Calculated properties

r2SCAN+rVV10 predicts that MgIn2SnAs4 [I-42m] has a calculated direct band gap of 0.64 eV.
hybrid DFT (HSE06) gives ZrSnO4 [P2/c] a calculated direct band gap of 5.42 eV and a calculated E_g^SOC of 5.25 eV.